Computed values

carbon (C) in Fd-3m, S_C-H_i pair, q = 0, point group Cs
functional: RPBE at r²SCAN's lattice
H–S bond length at the defect: 1.290 Å